Simulation summary

CuYCaS$_{3}$ [P2$_{1}$/m]; r2SCAN; calculated smallest direct band-gap energy E$_{g}$,dir 0.86 eV